Calculated properties

| crystal | symmetry | method | result |
|---|---|---|---|
| tetragonal TlBi2O6(1 1 0) surface | P4_2/mnm | the study of adsorption in HSE06+D4 (starting from r2SCAN's structures) | adsorption energy of H by HSE06+D4 -2.51 eV |
| tetragonal RbNa(OH)2 | I4/mcm | r2SCAN+rVV10 | volume 12.7 Å³ per atom |